Simulation summary

## cubic perovskite F3RbZn (space group Pm-3m, cubic)
PBEsol results
CBM effective mass: 0.42 m₀

## Cl2Pb (space group Fm-3m, cubic), fixed BaCl2 cell
optB88-vdW results
CBM effective mass: 0.55 m₀

## AsBaLi (space group P-6m2, hexagonal)
LDA (VWN) results
CBM effective mass: 0.12 m₀

## InGa2AlP4 (space group P-4m2)
PBE+D3 results
remark: doubtful
CBM effective mass: 0.13 m₀

## As2Ga2InP (space group I-4m2, tetragonal)
LDA results
CBM effective mass: 0.03 m₀

## defect chalcopyrite HgIn2Te4 (space group I-4)
PBEsol results
CBM effective mass: 0.05 m₀

## CaN2Sn (space group R-3m, rhombohedral)
r2SCAN results
CBM effective mass: 0.27 m₀

## GeSi3 (space group P3m1), -0.8% biaxial strain in the (0001) plane
AM05 results
remark: doubtful
CBM effective mass: 0.28 m₀

## SrWSe4 (space group I41/a)
PBEsol results
CBM effective mass: 0.77 m₀

## BeHg3S4 (space group P-43m)
PBEsol results
CBM effective mass: 0.08 m₀

## ordered Ga0.5Al0.5N (space group R3m, rhombohedral), (0001) plane strained biaxially by +1.6%, remaining dimensions unchanged
rev-vdW-DF2 results
CBM effective mass: 0.21 m₀

## matlockite-type BaClF (space group P4/nmm, tetragonal)
GLLB-SC results
CBM effective mass: 0.56 m₀